Computed values

a Si dangling bond (backed by two Si and one O) near the interface of HfSiO4 on Si(001) (0.7 Å into the Si from interface 1, the upper (001) face of Si against HfSiO4, total charge 0, reaction: Si• + H2 → Si-H + H) was studied in HISS (remark: one path at one site in one model; the same calculation in HSE06 missed its lab check), where its energy of the separated products relative to the separated reactants equals 0.91 eV.